Compound; Space group; Functional; Remark; Result
InSbGeS4; R3m; r²SCAN+rVV10; -; hole mass (harmonic mean over directions) 0.730 m_e
vacancy-ordered double perovskite Cs2TeBr6; -; PBEsol+D3(BJ); -; hole mass (harmonic mean over directions) 1.095 m_e
BaY2O4; Cmcm; DFT-PBEsol; doubtful; hole mass (harmonic mean over directions) 2.575 m_e
HgAs2; Pna21; DFT-r2SCAN; doubtful; hole mass (harmonic mean over directions) 0.408 m_e
NaLiSe; P4/nmm; rMS-RPBEl; -; hole mass (harmonic mean over directions) 0.686 m_e
KNa2Ag3SbP; R3m; rev-vdW-DF2; -; hole mass (harmonic mean over directions) 0.259 m_e
ordered Cd0.5Zn0.5S0.75Se0.25; Cmm2; r²SCAN+D3(BJ); -; hole mass (harmonic mean over directions) 0.361 m_e
Rb3LuBr6; R-3; HISS; doubtful; hole mass (harmonic mean over directions) 4.721 m_e
Ba2MgTe2I2; I4/mmm; TASK; -; hole mass (harmonic mean over directions) 0.567 m_e
Au2HgSiSSe3; Cm; TPSS; -; hole mass (harmonic mean over directions) 0.487 m_e
ordered AuSn0.25Ge0.75As; P1; DFT-HSE06; -; "hole mass (harmonic mean over directions) 0.200 m_e; energy of mixing from AuSnAs and AuGeAs in the C2 structure 7.529 meV/atom"
ordered Mg0.4Zn0.6S0.4Se0.6; R3m; SOGGA; -; hole mass (harmonic mean over directions) 0.398 m_e
KRb2BP2; I4/mmm; DFT-PBEsol; doubtful; hole mass (harmonic mean over directions) 1.166 m_e
RbHgInBr6; P312; DFT-r2SCAN; doubtful; hole mass (harmonic mean over directions) 3.117 m_e
B4PAs2Sb; Pmm2; DFT-r2SCAN; -; hole mass (harmonic mean over directions) 0.229 m_e
ordered CuIn0.5Al0.5Se0.5S1.5; P1; r²SCAN+D3(BJ)-ATM; -; "hole mass (harmonic mean over directions) 0.549 m_e; energy of mixing from Cu2InAlS4 and Cu2InAlSe4 in the I-4 structure 3.556 meV/atom"
CaCdO2; R-3m; DFT-PBEsol; -; "hole mass (harmonic mean over directions) 0.771 m_e; shear modulus (Hill average) 55.92 GPa; Young's modulus (Hill average) 146.5 GPa; elastic constant C11 218.5 GPa; elastic constant C12 92.62 GPa"
SrBi2S4; R-3m; r²SCAN+rVV10; -; hole mass (harmonic mean over directions) 0.934 m_e
Y4In2O9; Cm; DFT (LDA); doubtful; hole mass (harmonic mean over directions) 2.148 m_e
K3Rh3TeSe5; Cm; DFT-PBEsol; doubtful; hole mass (harmonic mean over directions) 1.177 m_e
MgCdPbSiPAs3; P1; LAK; -; hole mass (harmonic mean over directions) 0.162 m_e
SrSn5Te6; C2/m; WC; -; hole mass (harmonic mean over directions) 0.096 m_e
ordered Ag2ZnSn0.5Ge0.5S4; P1; DFT-r2SCAN; -; "hole mass (harmonic mean over directions) 0.474 m_e; highest zone-centre vibration of the computed cell 375.2 cm⁻¹; energy of mixing from Ag2ZnSnS4 and Ag2ZnGeS4 in the Pc structure 2.232 meV/atom"
LiBa4AuC2O10; I-42m; DFT-PBEsol; -; "hole mass (harmonic mean over directions) 3.994 m_e; shear modulus (Hill average) 33.19 GPa; Young's modulus (Hill average) 86.59 GPa; elastic constant C11 143.0 GPa; elastic constant C12 46.23 GPa"
BaCuF4; P4/mbm; DFT-PBEsol; doubtful; hole mass (harmonic mean over directions) 3.342 m_e
CaLaAgTe3; P21/m; DFT-r2SCAN; -; hole mass (harmonic mean over directions) 0.451 m_e
Pb3SnSe2S2; C2/m; r²SCAN+rVV10; doubtful: the gap is so narrow that the bands may be inverted; hole mass (harmonic mean over directions) 0.092 m_e
Zn3As2O8; P-1; DFT-PBEsol; -; "hole mass (harmonic mean over directions) 1.688 m_e; shear modulus (Hill average) 31.43 GPa; Young's modulus (Hill average) 82.67 GPa; Poisson's ratio (Hill average) 0.315; longitudinal speed of sound in a polycrystal 4.841 km/s"
InGaAlP3; Imm2; LMBJ; -; hole mass (harmonic mean over directions) 0.335 m_e
NaCu3O2; P-3m1; DFT-PBEsol; -; "hole mass (harmonic mean over directions) 0.859 m_e; elastic constant C11 52.29 GPa; elastic constant C12 33.81 GPa; elastic constant C13 13.52 GPa; elastic constant C33 15.76 GPa"
ordered Cd0.875Hg0.125Se; P3m1; DFT-r2SCAN; -; hole mass (harmonic mean over directions) 0.262 m_e
Ti4Ni4In2BiSb; I-4; vdW-DF3-opt2; -; "hole mass (harmonic mean over directions) 0.938 m_e; energy of mixing from Ti2Ni2InSb and Ti2Ni2InBi in the I-42d structure 0.849 meV/atom"